Calculations on Fe3Co4Ni8Ga (I4/mmm) with DFT-r2SCAN yield a volume per atom of 10.9 A^3/atom.
Calculations on TiReTcTe (P4/nmm) with DFT-r2SCAN yield a volume per atom of 15.7 A^3/atom.